At the PBEsol ΔSCF on r2SCAN+rVV10 geometries level, a C atom (in CH3AlClO3; bonded to 2 H, O and Al) of the adsorbed product of the step O-AlMeCl* + O3 → O-AlCl(CH2-OOOH)* (earlier: AlMe2Cl monomer binds at O-H and loses Me as CH4) on hydroxylated α-Al2O3(0001), with 15.3 bridging OH per nm² (coverage 0.73 per nm²) (remark: its lab check passed, but had no case like this; the product may have lower forms) shows a BE(C 1s) relative to E_vac of the surface prior to adsorption (single-line experimental calibration) of 288.99 eV.
According to PBEsol ΔSCF on r2SCAN+rVV10 geometries, a surface C atom (bonded to 2 H and O, and to O of the adsorbate; 0.1 Å below the adsorbate-free surface's top heavy atom) beside reacted atomic O (turned into OH (with H from the slab, on C)) on α-cristobalite SiO2(101) with 4.9 OCH3 per nm² (coverage 0.61 per nm²) (remark: its lab check passed, but had no case like this; other products may be lower) has a BE(C 1s) relative to E_vac of the surface prior to adsorption (single-line experimental calibration) of 292.47 eV.
According to HSE06 ΔSCF on r2SCAN+rVV10 geometries, a C atom (bonded to H, 2 C and Hf; one of 10 alike) of intact adsorbed HfCp2Me2 on hydroxylated monoclinic HfO2 (-111) facet with 2.3 terminal OH and 2.3 μ-OH groups per nm² (coverage 0.76 per nm²) (remark: its lab check passed, but had no case like this) has a BE(C 1s) relative to E_vac of the surface prior to adsorption (single-line experimental calibration) of 290.13 eV.